Computed values

DFT-HSE06 predicts that a (100)-oriented SrAs surface (Immm) (t_film = 13.7 Å) has a calculated minimum direct band gap of 0.902 eV.
HSE06@PBE gives a (11-20)-oriented AgF2H surface (R-3m) (t_film = 5.5 Å) a calculated minimum direct band gap of 4.074 eV.
DFT-r2SCAN predicts that the (100) surface of Al6P5Sb (C2) (5.9 Å film) has a calculated minimum direct band gap of 0.428 eV.
HSE06+D3 predicts that a sheet of HfS2Br2 (C2/m) (1 layer) has a calculated minimum direct band gap of 2.809 eV.
r²SCAN+D3(BJ) gives Al2S2Se (C2/m) a calculated minimum direct band gap of 2.736 eV.
DFT-r2SCAN predicts that a (001)-oriented BiGaO3 surface (P21/c) (t_film = 3.8 Å) has a calculated minimum direct band gap of 3.825 eV.
DFT-HSE06 predicts that the (010) face of aluminum oxide (Al2O3) (C2/c) (t_film = 5.7 Å) has a calculated minimum direct band gap of 5.086 eV. When bulk Al2O3 (sapphire, R-3c) is measured, the band gap is 9.0 eV (300 K).
HSE12s gives Bi4S5Se (C2/m) a calculated minimum direct band gap of 1.084 eV.
HISS gives a (001)-oriented clinopyroxene CaZnGe2O6 surface (C2/c) (t_film = 7.9 Å) a calculated minimum direct band gap of 5.492 eV.
DFT-HSE06 predicts that a (100)-oriented CdSbP surface (C2) (t_film = 6.6 Å) has a calculated minimum direct band gap of 0.416 eV.
DFT-HSE06 predicts that a (010)-oriented MgZn2Te3 surface (Cc) (t_film = 6.6 Å) has a calculated minimum direct band gap of 2.864 eV.
HISS gives the (100) surface of MgZrN2 (Pnma) (9.6 Å film) a calculated minimum direct band gap of 3.285 eV.